Crystal  Symmetry  Case  Method  Remark  Result
CuNb  R-3m, no. 166  -  SevenNet-l3i5 (machine-learned potential)  without LO-TO splitting  top optical phonon 175 cm⁻¹
Si6CGe5  P3m1  at 2 GPa  PBE  -  volume 19.7 Å³ per atom
HfWSe2Te2  -  sheet  HSE03  doubtful: this k-mesh is coarse for a metal  work function 4.99 eV
ordered Ga0.5Al0.5As  P1, no. 1  Cm order  WC  -  theoretical band gap 1.11 eV